Within r2SCAN meta-GGA, V_O + 1H defect complex in low-density a-InGaZnO₄, ρ = 5.53 g cm⁻³ (q = 0, H–Zn = 1.64 Å, H–In = 2.01 Å, nearest O at 2.74 Å from H) (remark: a learned potential made the glass) is found to have a Bader charge of H of -0.35 e.